r²SCAN + spin-orbit coupling predicts that ordered Rb₁.₅Li₀.₅CdH₄ (P3̄m1) has a valence spin splitting of 0.00 meV, a valence spin splitting coefficient α of 0.00 eV Å, a conduction spin splitting of 0.00 meV and a conduction spin splitting coefficient α of 0.00 eV Å. r²SCAN + spin-orbit coupling predicts that CH₂N₅Rb (Pnma) has a valence spin splitting of 0.00 meV, a valence spin splitting coefficient α of 0.00 eV Å, a conduction spin splitting of 0.00 meV and a conduction spin splitting coefficient α of 0.00 eV Å.